DFT (r2SCAN) predicts that Pt on Si's site next to interstitial O in diamond cubic Si [Fd-3m] (charge -1, Cs symmetry, local vibrational mode: the 2nd highest of 2, mostly of atoms other than the defect's O) has a fractional contribution to the mode kinetic energy from a Si neighbour 1.61 Å away from the O of the defect of 0.50 and a fractional contribution to the mode kinetic energy from a Si neighbour 1.62 Å away from the O of the defect of 0.47.